First-principles data

1. Y2Si2O7 (P-1): r2SCAN+rVV10 ΔHf -3.5 eV atom⁻¹
2. tetragonal Fe12GeSi8Te3 (P4mm, #99): DFT-r2SCAN ΔHf -0.1 eV atom⁻¹
3. CuSe (P63mc): DFT-r2SCAN ΔHf -0.2 eV atom⁻¹; vs lab value: CuSe (α, P63/mmc): formation enthalpy = -39.5 kJ/mol, or -0.205 eV/atom (298.15 K, direct synthesis calorimetry)
4. orthorhombic In2O2(CO3) (Pbam, #55): DFT-r2SCAN ΔHf -1.6 eV atom⁻¹
5. tetragonal FeGa5 (I4/mcm, #140): DFT-r2SCAN ΔHf 0.0 eV atom⁻¹
6. triclinic Dy16O23(O2) (P1, #1): DFT-r2SCAN ΔHf -3.8 eV atom⁻¹
7. rhombohedral ordered Ba0.75Sr0.25Te0.5Se0.5 (R-3m, #166): r2SCAN+rVV10 ΔHf -2.2 eV atom⁻¹
8. orthorhombic Hf2ZrAlN (Cmcm, #63): DFT-r2SCAN ΔHf -1.1 eV atom⁻¹
9. orthorhombic barium digermanate (BaGe2O5) (Cmce, #64): DFT-r2SCAN ΔHf -2.2 eV atom⁻¹
10. Zr12ZnAl3 (Im-3m): DFT-r2SCAN ΔHf -0.3 eV atom⁻¹
11. monoclinic Zr2ON2 (C2/m, #12): DFT-r2SCAN ΔHf -2.4 eV atom⁻¹
12. powellite (calcium molybdenum oxide): r2SCAN+rVV10 ΔHf -2.8 eV atom⁻¹; vs lab value: formation enthalpy = -1541.4 kJ/mol (single crystal, 298 K)